Simulation summary

compound  symmetry  system  method  energy difference ΔE with respect to the unstrained lattice [meV atom⁻¹]  applied uniaxial stress (σ > 0 for tension) [GPa]
Sc$_{4}$InN$_{5}$  R$\bar{3}$m  ε_[11$\bar{2}$0] = -1%, uniaxial  PET-OMAD-S (machine-learned potential)  1.264  -3.587